{"compound": "SnSi3C2Ge2", "space_group": "P3m1, no. 156", "system": "-2% biaxial strain in the (0001) plane", "method": "GFN1-xTB (tight binding)", "electronic DOS in a window of about ±0.4 eV centered on the Fermi energy [states/eV per atom]": 0.148, "energy difference ΔE with respect to the unstrained lattice [meV/atom]": 8.199, "avg. in-plane stress (+ = tension) [GPa]": -3.633}
{"compound": "Ta2Nb2CrWN6", "space_group": "P-6, no. 174", "method": "revPBE", "remark": "doubtful", "electronic DOS in a window of about ±0.4 eV centered on the Fermi energy [states/eV per atom]": 0.508}
{"compound": "Si8C7Ge", "space_group": "P3m1, no. 156", "method": "LDA", "electronic DOS in a window of about ±0.4 eV centered on the Fermi energy [states/eV per atom]": 0.110}
{"compound": "W2MoN3", "space_group": "P3m1", "system": "-1% biaxial strain in the (0001) plane", "method": "AM05", "electronic DOS in a window of about ±0.4 eV centered on the Fermi energy [states/eV per atom]": 0.645, "avg. in-plane stress (+ = tension) [GPa]": -4.745}
{"compound": "HfZr2N3", "space_group": "C2/c", "method": "PBEsol", "electronic DOS in a window of about ±0.4 eV centered on the Fermi energy [states/eV per atom]": 0.312, "total energy with respect to the Immm-ordered phase [meV/atom]": 0.002}
{"compound": "TaNb7N8", "space_group": "Pmm2", "system": "+4.5% uniaxial strain along [010], other dimensions held", "method": "PW91", "electronic DOS in a window of about ±0.4 eV centered on the Fermi energy [states/eV per atom]": 0.194}
{"compound": "WMoGe2Si2", "space_group": "Cm, no. 8", "system": "+1% biaxial strain in the (001) plane", "method": "PBEsol", "electronic DOS in a window of about ±0.4 eV centered on the Fermi energy [states/eV per atom]": 0.198, "energy difference ΔE with respect to the unstrained lattice [meV/atom]": 4.304, "avg. in-plane stress (+ = tension) [GPa]": 4.888}
{"compound": "TaWMo2S8", "space_group": "Pmm2, no. 25", "system": "-0.8% uniaxial strain along [001]", "method": "LDA", "electronic DOS in a window of about ±0.4 eV centered on the Fermi energy [states/eV per atom]": 0.225}
{"compound": "HfZr2NbO8", "space_group": "P-4m2, no. 115", "system": "+1% uniaxial strain along [100]", "method": "PBEsol", "remark": "doubtful", "electronic DOS in a window of about ±0.4 eV centered on the Fermi energy [states/eV per atom]": 0.252}
{"compound": "lautite (CuAsS)", "system": "+2% biaxial strain in the (001) plane, other dimensions held", "method": "LDA", "electronic DOS in a window of about ±0.4 eV centered on the Fermi energy [states/eV per atom]": 0.113, "energy difference ΔE with respect to the unstrained lattice [meV/atom]": 8.058, "avg. in-plane stress (+ = tension) [GPa]": 3.467}
{"compound": "NbWMo2Se8", "space_group": "Pmm2, no. 25", "system": "-1.6% biaxial strain in the (010) plane", "method": "PBE+D3(BJ)", "remark": "doubtful", "electronic DOS in a window of about ±0.4 eV centered on the Fermi energy [states/eV per atom]": 0.278}
{"compound": "VMo3S6Se2", "space_group": "Pm", "system": "on the lattice of TaMo3S6Se2", "method": "GFN1-xTB (tight binding)", "electronic DOS in a window of about ±0.4 eV centered on the Fermi energy [states/eV per atom]": 0.474}
{"compound": "MgBi2O5", "space_group": "Cmcm", "system": "at 6 GPa", "method": "PBE", "electronic DOS in a window of about ±0.4 eV centered on the Fermi energy [states/eV per atom]": 0.308}
{"compound": "simple cubic germanium", "method": "revPBE", "electronic DOS in a window of about ±0.4 eV centered on the Fermi energy [states/eV per atom]": 0.491}
{"compound": "Sr3CoFe2O6", "space_group": "P4/mmm", "method": "PBEsol", "electronic DOS in a window of about ±0.4 eV centered on the Fermi energy [states/eV per atom]": 0.529, "spin polarisation near the Fermi level [%]": -66.33, "maximum local spin moment [Bohr magnetons]": 2.482}
{"compound": "Cd5HgTe6", "space_group": "C2/m", "system": "at 4 GPa", "method": "LAK", "remark": "doubtful", "electronic DOS in a window of about ±0.4 eV centered on the Fermi energy [states/eV per atom]": 0.206}